Computed values

Task: estimate the r2SCAN+rVV10 with HSE06 band edges result for a ThGe(100)/tetragonal ZrO$_2$(100) stack (remark: this method failed a lab check: a barrier's change between two metals on one substrate).
Answer: electron barrier 1.14 eV and hole barrier 4.55 eV

Task: estimate the r2SCAN with HSE06 band edges result for a RhGa contact on AlGaAs$_2$(001) (remark: this method failed its lab check).
Answer: electron barrier 0.87 eV and hole barrier 0.87 eV

Task: estimate the r2SCAN+rVV10 with HSE06 band edges result for a Mo(110)/MgCl$_2$(0001) stack (remark: this method failed a lab check: a barrier's change between two metals on one substrate).
Answer: electron barrier 1.75 eV and hole barrier 5.26 eV

Task: estimate the r2SCAN+rVV10 with HSE06 band edges result for a TiC(100)/YInO$_3$(10$\bar{1}$0) stack (remark: this method failed a lab check: a barrier's change between two metals on one substrate).
Answer: electron barrier 0.98 eV and hole barrier 2.59 eV

Q: What does r2SCAN+rVV10 with HSE06 band edges give for a Ta$_2$C(0001)/BaSb$_2$O$_6$(10$\bar{1}$1) stack (remark: this method failed a lab check: a barrier's change between two metals on one substrate)?
A: The electron barrier is 0.93 eV and the hole barrier is 3.93 eV.

Q: What does r2SCAN with HSE06 band edges give for an YSe contact on 4H-SiC(0001) (remark: this method failed its lab check)?
A: The electron barrier is 0.94 eV and the hole barrier is 2.20 eV.

Task: estimate the r2SCAN with HSE06 band edges result for a Mo$_5$Si$_3$ contact on Ge(111).
Answer: electron barrier 0.66 eV and hole barrier -0.01 eV

Q: What does r2SCAN with HSE06 band edges give for a Ru$_2$Si contact on In$_2$AsP(110) (remark: this method failed a lab check: a barrier's change between two contacts on one III–V crystal; this method failed a lab check: a barrier's change between two nitrides or other such compounds on Si or Ge)?
A: The electron barrier is -0.16 eV and the hole barrier is 0.91 eV.

Task: estimate the r2SCAN+rVV10 with HSE06 band edges result for a Ho(0001)/ZrCoBi(110) stack (remark: this method failed a lab check: a barrier's change between two metals on one substrate; 4f levels left out).
Answer: electron barrier 0.45 eV and hole barrier 0.84 eV

Task: estimate the r2SCAN with HSE06 band edges result for a PdAs$_2$ contact on GaN(0001) (remark: this method failed its lab check).
Answer: electron barrier 0.58 eV and hole barrier 2.57 eV

Task: estimate the r2SCAN with HSE06 band edges result for a NiAl contact on 6H-SiC(0001) (remark: this method failed its lab check).
Answer: electron barrier 1.02 eV and hole barrier 1.89 eV
When NiAl on SiC (6H) is measured, the Schottky barrier for holes is 1.37 eV (p-type, I-V).

Q: What does r2SCAN with hybrid band edges give for the GaN–a-Nd$_{0.7}$Ca$_{0.3}$O$_{1.35}$ interface (remark: a learned potential made the glass; this method failed a lab check: barrier for electrons; 4f levels left out)?
A: The electron barrier is 1.775 eV.

Task: estimate the r2SCAN with HSE06 band edges result for a Mo contact on InGaAs$_2$(001) (remark: this method failed a lab check: a barrier's change between two contacts on one III–V crystal; this method failed a lab check: a barrier's change between two nitrides or other such compounds on Si or Ge).
Answer: electron barrier 0.03 eV and hole barrier 0.49 eV

Q: What does r2SCAN with HSE06 band edges give for AuCu3 on InAlAs2(001) (remark: this method failed its lab check)?
A: The electron barrier is 0.77 eV and the hole barrier is 0.59 eV.

Task: estimate the r2SCAN with HSE06 band edges result for a VH$_2$ contact on Ge(001) (remark: this method failed its lab check).
Answer: electron barrier 0.52 eV and hole barrier 0.13 eV

Q: What does r2SCAN+rVV10 with HSE06 band edges give for a Zr$_5$Te$_4$(110)/trigonal Si$_3$N$_4$(10$\bar{1}$0) stack (remark: this method failed a lab check: a barrier's change between two metals on one substrate)?
A: The electron barrier is 2.83 eV and the hole barrier is 3.31 eV.